## excess bromine atom in a-Ru50Ta50, in one cell, at the most stable site, with nearby atoms Ru 2.43, Ru 2.49, Ta 2.50, Ru 2.63, Ta 2.65, Ta 2.72, Ta 3.20 Å away
DFT-r2SCAN results
remark: a most stable site has a host atom moved to another place, and a lower one may have been missed; a learned potential made the glass
vibrational frequency of Br in the fixed host (lowest of three modes): 129 cm⁻¹
vibrational frequency of Br in the fixed host (middle of three modes): 185 cm⁻¹
vibrational frequency of Br in the fixed host (highest of three modes): 252 cm⁻¹